Computed values

r2SCAN run on CoCu3 [#139] finished: N(E) within ~0.2 eV of EF = 0.381 states/eV per atom, average Fermi velocity = 6.428 10⁵ m/s, spin polarisation of the electronic states near the Fermi level = -26.13 %, maximum site-projected spin moment = 1.865 μB, orbital magnetic moment of the most magnetic element = 0.069 μB
HSE06 run on Pd2PtC2 [#5] finished: N(E) within ~0.2 eV of EF = 0.310 states/eV per atom
PBEsol run on InPSTe2 [#44] (remark: doubtful) finished: N(E) within ~0.2 eV of EF = 0.423 states/eV per atom
v2-sregTM run on δ′-Ti2N, +2.25% (110) biaxial strain, out-of-plane dimension fixed finished: N(E) within ~0.2 eV of EF = 0.434 states/eV per atom
HSE06 run on Zr2WSi2 [#127], +2.4% equibiaxial strain in (001) finished: N(E) within ~0.2 eV of EF = 0.215 states/eV per atom
r2SCAN run on Zr6AgZn [Pm-3] finished: N(E) within ~0.2 eV of EF = 1.114 states/eV per atom
BEEF-vdW run on In3Te4 [#166] finished: N(E) within ~0.2 eV of EF = 0.209 states/eV per atom
r2SCAN run on Ru3Ge4 [#12] finished: N(E) within ~0.2 eV of EF = 0.553 states/eV per atom